Simulation summary

Task: estimate the r2SCAN result for the (010) surface of Cr-Ni compound Cr4Ni (space group Fmmm) (5.8 Å thick film) (remark: doubtful).
Answer: magnetic moment 0.0 μB/atom

Task: estimate the LDA result for the (100) surface of MoMn2B4 (space group Immm) (4.5 Å film).
Answer: magnetic moment 0.6 μB/atom